compound	space group	system	method	remark	result
BaH₄O₈P₂	Pccn, No. 56	neutral H-site vacancy (site 2 of 2), simulation box of 60 atoms	HSE	-	calculated maximum gap around the Fermi energy 5.015 eV; calculated highest occupied to lowest unoccupied eigenvalue gap 2.514 eV; net spin magnetisation per cell 1 Bohr magnetons; max. atomic spin moment m_s 0.546 Bohr magnetons
Ag₂AlY₄Zn(101̄0) slab	R3̄m, No. 166	7.3-Å-thick slab	rev-vdW-DF2	-	E_vac − E_F 3.45 eV
Ti2CoCu	P4mm	(110) surface, 8.6 Å film	r²SCAN+rVV10	doubtful: it includes the strain energy of another functional's geometry	surface energy σ 2.22 J/m²
FeLaSi₂(1 0 0) slab	Cmcm, No. 63	8.2-Å-thick slab	BEEF-vdW	doubtful: it includes the strain energy of another functional's geometry	surface energy σ 1.63 J/m²
CGaMnTi	P6̄m2, No. 187	-	HSE12	-	density of states within about 0.4 eV of the Fermi energy 0.315 states/eV per atom; spin polarization around the Fermi energy 17.42 %; max. atomic spin moment m_s 3.262 Bohr magnetons
In2GaAlO6	P1	neutral O vacancy (next to 1 Al and 2 Ga), 30-atom cell	r²SCAN	-	average displacement of first-nearest-neighbor atoms away from the defect site -0.048 angstrom; maximum atomic displacement in the host lattice 0.261 angstrom
C₈MgSr₃	Cm, No. 8	-	HSE	doubtful: the cell and its end members may not have kept one structure	mixing energy relative to MgC₂ and SrC₂ in the C2/m structure 43.78 meV atom⁻¹
Pb₆SSe₆Sn	Cm, No. 8	neutral Pb-site vacancy (site 3 of 6), 42-atom cell, μ_i = μ_i(pure element)	HSE	doubtful: it includes the strain energy of another functional's geometry	formation energy 2.13 eV
LaSi₃Sr(0 0 1) slab	Cmcm, No. 63	14.1-Å-thick slab	r²SCAN	-	surface energy σ 0.65 J/m²
AuSbTe(1 1 0) slab	C2/c, No. 15	8.4-Å-thick slab	r²SCAN	-	E_vac − E_VBM 5.02 eV
La₂PtSe	R3̄m, No. 166	-	HSE	doubtful: it includes the strain energy of another functional's geometry	E_f -1.69 eV per atom
AgIn₂SnSr	I4mm, No. 107	-	MS-PBEl	-	density of states within about 0.4 eV of the Fermi energy 0.252 states/eV per atom
CGe₄Sn(0 1 0) slab	Cm, No. 8	3.8-Å-thick slab	r²SCAN	-	E_vac − E_VBM 4.86 eV
C₅Ta₃TiV(1 1 0) slab	I4mm, No. 107	8.7-Å-thick slab	GGA-PBEsol	-	surface energy σ 1.70 J/m²
Hf₂S₄Se₂V	C2/m, No. 12	-	optB86b-vdW	-	net spin moment 0.11 μ_B/atom
B2 AlSc	Pm3̄m, No. 221	-	GGA-PBEsol	-	bulk modulus K 82 GPa
In₃Rh₂Sc₃	P6̄2m, No. 189	Ru dopant on a Rh site, on 1 of 6 sublattice sites	r²SCAN	-	unit cell dimension a 7.460 angstrom; lattice parameter c 3.269 angstrom; average of the 11 shortest interatomic distances from the doping site 2.887 angstrom; relative change in volume per atom -0.006 %
Au₅Cu(101̄0) slab	P6̄2m, No. 189	4.2-Å-thick slab	optB88-vdW	doubtful	E_vac − E_F 5.62 eV
Ba6Au3As2P	Immm	-	r²SCAN	doubtful	CBM effective mass 0.17 mₑ
BBaLiO₃	P2₁/c, No. 14	Zn dopant on a B site, on 1 of 8 sublattice sites	B3LYP	doubtful: the cell isn't fully relaxed	calculated maximum gap around the Fermi energy 4.018 eV; calculated highest occupied to lowest unoccupied eigenvalue gap 1.869 eV; net spin magnetisation per cell 1 Bohr magnetons; max. atomic spin moment m_s 0.399 Bohr magnetons
FeNbSe₂	P2₁/c, No. 14	nanosheet, N = 2 layers	r²SCAN+D3(BJ)	-	⟨d_NN⟩ 2.467 angstrom; thickness d from the bottommost to the topmost atom 10.77 angstrom; mean interlayer spacing ⟨d⟩ 6.653 angstrom
MoNi₄Ru₆Ta₅	Fmm2, No. 42	-	HSE	doubtful: it includes the strain energy of another functional's geometry	E_f -0.02 eV per atom
CN₅NbZr₅	P4/mmm, No. 123	neutral Nb-on-Zr antisite defect (next to 1 C and 5 N), simulation box of 48 atoms	GGA-PBEsol	-	density of states within about 0.4 eV of the Fermi energy 0.308 states/eV per atom
Al₄As₂GaN₃	P1, No. 1	-	GGA-PBEsol	doubtful	low-frequency dielectric constant 13.5